Task: estimate the PBEsol result for a neutral missing Zn atom (next to 4 Al and 8 Zn) in tetragonal Zn$_3$Al (space group P4/mmm) (32-atom cell) (remark: doubtful).
Answer: density of states within about 0.4 eV of the Fermi level 0.285 states/eV per atom

Q: What does MEAM (force field) give for orthorhombic MnFe$_3$Ni$_8$ (space group Fmmm)?
A: The volume is 11.4 Å³ per atom.

Task: estimate the r2SCAN result for MgAg2SiTe4 (space group I-42m).
Answer: hole mass (harmonic mean over directions) 0.281 m_e, shear modulus (Hill average) 14.37 GPa, Young's modulus (Hill average) 38.87 GPa, elastic constant C11 56.80 GPa, elastic constant C12 38.71 GPa and elastic constant C13 37.13 GPa

Task: estimate the HSE06 result for tetragonal VMo$_4$Si$_3$ (101) (space group I4/mcm) (4.3 Å film).
Answer: density of states within about 0.2 eV of the Fermi level 0.418 states/eV per atom

Q: What does LDA give for a (100) surface slab of VRh$_8$ (about 8 Å thick ({110} on the underlying cubic axes))?
A: The calculated band gap is 0.00 eV.

Q: What does r2SCAN give for monoclinic V$_{10}$CuAu (space group C2/m)?
A: The density is 7.946 g/cm³, the mean distance to the nearest neighbour is 2.487 Å, the lattice constant a is 8.711 Å, the lattice constant b is 6.063 Å, the lattice constant c is 6.468 Å and the β of the conventional cell is 109.6 °.

Q: What does r²SCAN+SOC give for a substitutional Sc impurity at the Y site in rhombohedral Y$_2$GaTe (space group R$\bar{3}$m) (1 in 14)?
A: The density of states within about 0.4 eV of the Fermi level is 0.433 states/eV per atom.

Q: What does HSE06 give for a (110) surface slab of La$_3$Ag$_2$Zn (about 11 Å thick ({110} on the underlying cubic axes))?
A: The calculated band gap is 0.00 eV.

Q: What does r²SCAN+SOC give for a neutral missing C atom (site 1 of 2) in monoclinic Zr$_5$C$_4$N (space group C2/m) (30-atom cell)?
A: The density of states within about 0.4 eV of the Fermi level is 0.221 states/eV per atom.

Task: estimate the PBEsol result for monoclinic Sc$_6$Co$_3$AsP$_2$ (space group C2).
Answer: calculated band gap 0.00 eV

Q: What does HSE06 give for tetragonal MnFe$_2$ZnN (space group P4/mmm)?
A: The net moment is 1.73 μB per atom.

Q: What does RPA@r²SCAN give for tetragonal NaLi$_2$TeF (space group P4/mmm) (remark: doubtful: it includes the strain energy of another functional's geometry)?
A: The energy of mixing from Na3TeF and Li3TeF in the Pm-3m structure is 50.02 meV/atom.

Q: What does PBEsol give for tetragonal GaSn$_2$Bi (space group I$\bar{4}$2d)?
A: The volume is 33.3 Å³ per atom.

Task: estimate the HISS result for a neutral Ti vacancy (next to 3 C and 2 N) in Ti8C3N4 (space group C2/m) (30-atom cell).
Answer: density of states within about 0.4 eV of the Fermi level 0.210 states/eV per atom

Task: estimate the HSE06 result for monoclinic CoPt$_3$Cu$_3$Ni (space group C2).
Answer: density of states within about 0.4 eV of the Fermi level 0.277 states/eV per atom, spin polarisation near the Fermi level -21.78 % and largest spin moment on one atom 2.502 μB

Task: estimate the r2SCAN result for a substitutional N impurity at the O site (4-fold site) in monoclinic Cu$_2$WO$_5$ (space group C2/m) (1 in 20).
Answer: lattice constant a 9.495 Å, lattice constant b 6.505 Å, lattice constant c 8.126 Å, mean distance from the doped site to its 4 nearest neighbours 1.902 Å and change in volume per atom 0.152 %